Simulation summary

Calculations on the ligand transfer Cl* + Al(CH3)3 → CH3* + AlCl(CH3)2, which hands CH3 to a top La atom (originally bonded to 8 Cl) on LaCl₃(101̄0) facet (cell area 1.96 nm²) with r2SCAN+rVV10 yield a carbon-lanthanum distance in the transition-state geometry, for the bond that forms of 2.48 Å, an aluminum-chlorine distance in the transition-state geometry, for the bond that forms of 2.39 Å, an Al-C separation at the saddle point (bond broken in the reaction) of 2.90 Å, a Cl-La separation at the saddle point (bond broken in the reaction) of 3.13 Å and a ν_imag of the transition state (lower bound) of 82 cm⁻¹. With HSE06, we obtain for Ba on Hf's site next to a vacancy of O in monoclinic HfO2 in P21/c (in its lowest form at each charge) (remark: not checked against measurements) a ΔE_f (q = 0) at a hydrostatic volume change ΔV/V_0 = -1.5% of 164 meV, a ΔE_f (q = 0) at a hydrostatic volume change ΔV/V_0 = +1.5% of -198 meV, a strain-induced shift in formation energy under -2% in-plane biaxial strain on (001), charge state q = 0 of 402 meV, a strain-induced shift in formation energy under +2% in-plane biaxial strain on (001), charge state q = 0 of -451 meV, a ΔE^f (q = 0, σ ∥ [100], ε = -1%) of 2 meV and a ΔE^f (q = 0, σ ∥ [100], ε = +1%) of -24 meV. Calculations on the reaction Ta-O-H* + InMe3 → Ta-O-InMe2* + CH4 (next cycle's ligand exchange; following O-H* + TaCl5 → O-TaCl4* + HCl and then O-TaCl4* + H2O → O-TaCl3(OH)* + HCl and then O-TaCl3(OH)* + H2O → O-TaCl2(OH)2* + HCl and then O-TaCl2(OH)2* + H2O → O-TaCl(OH)3* + HCl and then O-TaCl(OH)3* + H2O → O-Ta(OH)4* + HCl; the grafted Ta is bonded to one O and one OH of the surface) on α-cristobalite SiO2(101) with 4.9 single silanols per nm² (1.63 nm² cell) with transition-state theory on HSE06-D3(BJ)//r2SCAN+rVV10 with a ωB97M-V cluster correction (remark: r2SCAN+rVV10 missed its lab check on barriers) yield a log10 of the gas-surface reaction rate per available site (s⁻¹) at a reactant partial pressure of 1 Torr and 400 °C of 3.9, a base-10 logarithm of the forward reaction rate constant (s⁻¹) from the adsorbed complex at 100 °C of 7.6, a base-10 logarithm of the forward reaction rate constant (s⁻¹) from the adsorbed complex at 200 °C of 8.5, a base-10 logarithm of the forward reaction rate constant (s⁻¹) from the adsorbed complex at 300 °C of 9.2 and a base-10 logarithm of the forward reaction rate constant (s⁻¹) from the adsorbed complex at 400 °C of 9.6. Calculations on heavily arsenic-doped SnO₂ (P42/mnm) with 2.08% tin-site substitution (5.7×10²⁰ cm⁻³) (periodically doped with neutral impurities, r2SCAN cell parameters from before doping, excluding SOC) with LAK on r2SCAN geometries (remark: the same calculation in HSE06 missed its lab check) yield a calculated E_g(charged) − E_g(neutral) for the undoped host with as many extra electrons in jellium of -0.001 eV, an absorption-edge blueshift for the pristine host with as many added electrons and a uniform compensating background of 0.991 eV, an optical effective mass m*_opt of the dopant-free host with as many extra electrons and a uniform neutralizing background of 0.350 m0 and an intraband plasma frequency of the pure host at equal electron doping with a homogeneous neutralizing background of 1.50 eV. With r2SCAN on r2SCAN+rVV10 geometries, we obtain for the reaction Si-O + H2 → Si-H + H-O of one molecule with one Si-O bond in amorphous-phase La₂Si₂O₇ (for one 1.59 Å Si–O bond chosen for a low-energy transition state, attacked Si bonded to 4 O, leaving O bonded to 1 Si and 2 La at 94° and 114° to that bond) (remark: the same calculation in r2SCAN+rVV10 missed its lab check on reaction energies; a learned potential made the glass; other bonds change too; the search is unsure in glasses with a metal; the attacked bond doesn't fully break) a product-state energy with the free molecule plus empty glass as the zero of energy (negative = more stable) of 1.03 eV. With transition-state theory on RPBE, we obtain for a single Fe adatom at an A step (with a square microfacet) of Co(0001) (remark: the same calculation in r2SCAN+rVV10 missed its lab check on barriers) a jump rate per path over the step edge to the lower terrace at 25 °C of 5.4 s⁻¹, a jump rate per path over the step edge to the lower terrace at 100 °C of 1200 s⁻¹, a jump rate per path over the step edge to the lower terrace at 250 °C of 540000 s⁻¹ and a jump rate per path over the step edge to the lower terrace at 400 °C of 1.6e+07 s⁻¹. With r²SCAN, we obtain for interstitial Li at the C core of the Lomer edge dislocation in SiC in F-43m (Burgers vector 1/2⟨110⟩, line along ⟨110⟩, glide plane (001), core structure: 5/7 ring, one defect per 12.3 Å of line) (remark: the crystal between the cell's cores is strongly sheared) a shortest interatomic distance from Li in the bulk crystal (charge state +1) of 1.89 Å and a q_Löwdin(Li), bulk, defect charge +1 of 0.78 e. With harmonic transition-state theory on rev-vdW-DF2, we obtain for the reaction Zr(CH3CH(CH2)CH3)I3* + H* → ZrI3* + CH3CH(CH3)CH3* on Al-terminated D023-ZrAl3(110) (remark: this method missed its lab check on barriers) a log10 of the forward rate constant in s⁻¹ at 200 °C, per site at unit coverages of 5.7, a log10 of the forward rate constant in s⁻¹ at 300 °C, per site at unit coverages of 7.0, a log10 of the forward rate constant in s⁻¹ at 400 °C, per site at unit coverages of 8.0 and a common logarithm of the rate constant of the back reaction in s⁻¹ per site, at 300 °C and unit coverages of 5.8.